- GaN, substitutional Ge on the N site, charge +1, spin 1, about C3v symmetry, nucleus: Ga with 4 N at 1.92 to 1.96 Å, 4.98 Å from the atom with the most spin, mean of 6 alike: DD-PBE0 on HSE06 geometries (remark: the isotropic part lacks core polarization) gallium-69 contact hyperfine constant 9.24 MHz, axial hyperfine coupling constant b of ⁶⁹Ga (with A∥ = a + 2b) 2.16 MHz